rMS-RPBEl gives Ge on the Al site in PdNi4AlP (space group P4/mmm) (site fraction 1/4) a mean density of states in a window of roughly ±0.4 eV centred on EF of 0.337 states/eV per atom.
WC predicts that Cr on the Ti site in L12 TiRh3 (site fraction 1/8) has a mean density of states in a window of roughly ±0.4 eV centred on EF of 0.852 states/eV per atom.
HSE06 hybrid DFT gives TaNb2C3 (space group P4/nmm) a mean density of states in a window of roughly ±0.4 eV centred on EF of 0.268 states/eV per atom.
r²SCAN+SOC predicts that Zr3Ti3GeSi2 (space group P31m) has a mean density of states in a window of roughly ±0.4 eV centred on EF of 0.679 states/eV per atom.
HSE06 hybrid DFT predicts that WIr2Co (space group Ama2) has a mean density of states in a window of roughly ±0.4 eV centred on EF of 0.305 states/eV per atom, a degree of spin polarisation around EF of 19.20 % and a largest on-site spin moment of 1.995 Bohr magnetons.
DFT-LDA predicts that Pd5In (space group R32) has a mean density of states in a window of roughly ±0.4 eV centred on EF of 1.044 states/eV per atom.
r²SCAN+SOC gives a neutral Al vacancy (next to 5 Ag and 7 Al) in Ag3Al5 (space group P2/m) (32-atom supercell) a mean density of states in a window of roughly ±0.4 eV centred on EF of 0.315 states/eV per atom.
DFT (PBEsol) predicts that a neutral Ti-on-Bi antisite defect in Ti4CuBi2 (space group C2/c) (28-atom supercell) has a mean density of states in a window of roughly ±0.4 eV centred on EF of 1.271 states/eV per atom.
DFT (PBEsol) gives Pt5SnP (space group P4/mmm) a mean density of states in a window of roughly ±0.4 eV centred on EF of 0.369 states/eV per atom.
TM gives a neutral Bi vacancy (site 1 of 3) in Ba2YAg3Bi4 (space group P-4m2) (30-atom supercell) a mean density of states in a window of roughly ±0.4 eV centred on EF of 0.445 states/eV per atom.
BEEF-vdW gives Ti on the Ca site in CaMg8Pd4 (space group C2/m) (site fraction 1/4) a mean density of states in a window of roughly ±0.4 eV centred on EF of 0.443 states/eV per atom, a degree of spin polarisation around EF of 5.23 %, a cell spin magnetic moment of 2.644 Bohr magnetons and a largest on-site spin moment of 1.556 Bohr magnetons.
DFT (PBEsol) predicts that a neutral Mg-on-Cu antisite defect in Mg4IrCu (space group P4/mmm) (24-atom supercell) has a mean density of states in a window of roughly ±0.4 eV centred on EF of 0.287 states/eV per atom.
DFT (PBEsol) gives TaRu2RhAl2 (space group P4mm) a mean density of states in a window of roughly ±0.4 eV centred on EF of 0.444 states/eV per atom.
r2SCAN meta-GGA predicts that a neutral Ti vacancy in TiAuAl2 (space group P4/mmm) (32-atom cell) has a mean density of states in a window of roughly ±0.4 eV centred on EF of 0.462 states/eV per atom.
DFT (PBEsol) gives Cu on the Si site (next to 8 Mo and 2 Si) in pentamolybdenum trisilicide (space group C2/c) (site fraction 1/12) a mean density of states in a window of roughly ±0.4 eV centred on EF of 0.618 states/eV per atom.
DFT (PBEsol) predicts that a neutral Rh-on-Ti antisite defect in TiWRh3Co3 (space group P-4m2) (32-atom supercell) has a mean density of states in a window of roughly ±0.4 eV centred on EF of 1.037 states/eV per atom.